First-principles data

Calculations on ScIn$_8$(AsF$_6$)$_7$F$_6$ [No. 148] with r²SCAN yield a density ρ of 4.19 g/cm³, an energy relative to competing phases of 309 meV/atom and a cohesive energy of the solid of 3.66 eV per atom.
Calculations on Pt$_5$Ga$_3$ [No. 65] with r²SCAN yield a density ρ of 16.53 g/cm³, an energy relative to competing phases of 24 meV/atom, a cohesive energy of the solid of 5.18 eV per atom and a DOS(E$_F$) of 0.31 per eV per atom.
Calculations on Hf$_4$ZrN$_5$ [No. 166] with r²SCAN yield a density ρ of 12.42 g/cm³, a cohesive energy of the solid of 7.40 eV per atom and a DOS(E$_F$) of 0.314 per eV per atom.
With r²SCAN, we obtain for LiEuCu$_2$P$_2$ [No. 164] a density ρ of 6.16 g/cm³, an energy relative to competing phases of -27 meV/atom, a cohesive energy of the solid of 3.86 eV per atom and a DOS(E$_F$) of 0.60 per eV per atom.
Calculations on Zr$_2$Tc$_3$Si$_4$ [No. 14] with r²SCAN yield a density ρ of 7.22 g/cm³, an energy relative to competing phases of 27 meV/atom, a cohesive energy of the solid of 6.22 eV per atom and a DOS(E$_F$) of 0.62 per eV per atom.
Calculations on BaPt$_3$Au$_2$ [No. 191] with r²SCAN yield a density ρ of 15.21 g/cm³, an energy relative to competing phases of 3 meV/atom, a cohesive energy of the solid of 4.88 eV per atom and a DOS(E$_F$) of 0.61 per eV per atom.
With r²SCAN, we obtain for zircon LuVO$_4$ a density ρ of 6.26 g/cm³, an energy relative to competing phases of -207 meV/atom and a cohesive energy of the solid of 6.61 eV per atom. In experiments on LuVO4 (I41/amd), the density is 6.266 g/cm³ (zircon-type, single crystal, 296 K, X-ray density, single-crystal X-ray diffraction).
Calculations on CuHg$_2$InSe$_4$ [No. 8] with r²SCAN yield a density ρ of 6.90 g/cm³, an energy relative to competing phases of 24 meV/atom, a cohesive energy of the solid of 2.55 eV per atom and a DOS(E$_F$) of 0.01 per eV per atom.
Calculations on Ag$_2$In$_2$Se$_3$S [No. 5] with r²SCAN yield a density ρ of 5.47 g/cm³, an energy relative to competing phases of 1 meV/atom and a cohesive energy of the solid of 3.18 eV per atom.
Calculations on WAl$_{12}$ [No. 204] with revTPSS yield a density ρ of 3.96 g/cm³ and a DOS(E$_F$) of 0.28 per eV per atom. Experimentally, WAl12 (Im-3) has a density of 3.869 g/cm³ (X-ray).
With r²SCAN+U, we obtain for Gd$_2$Mo$_4$O$_{15}$ [No. 14] a density ρ of 4.55 g/cm³ and an energy relative to competing phases of 3 meV/atom.
With r²SCAN+rVV10, we obtain for Tl$_3$Ca$_4$O$_9$ [No. 12] a density ρ of 6.91 g/cm³, an energy relative to competing phases of 51 meV/atom, a cohesive energy of the solid of 4.61 eV per atom and a DOS(E$_F$) of 0.26 per eV per atom.
With r²SCAN, we obtain for Ag$_8$Mg$_3$Ga$_4$RhF$_{28}$ [No. 1] a density ρ of 5.33 g/cm³, an energy relative to competing phases of 23 meV/atom and a cohesive energy of the solid of 3.96 eV per atom.
Calculations on ScV$_2$O$_6$ [No. 11] with r²SCAN+U yield a density ρ of 3.59 g/cm³ and an energy relative to competing phases of 47 meV/atom.
With r²SCAN, we obtain for Zr$_2$O [No. 162] a density ρ of 6.91 g/cm³, an energy relative to competing phases of -3 meV/atom, a cohesive energy of the solid of 6.73 eV per atom and a DOS(E$_F$) of 0.33 per eV per atom.
With r²SCAN, we obtain for NaNi$_{16}$Pd$_{16}$Si$_{32}$ [No. 8] (ISPIN = 1) a density ρ of 6.72 g/cm³, a cohesive energy of the solid of 4.87 eV per atom and a DOS(E$_F$) of 0.26 per eV per atom.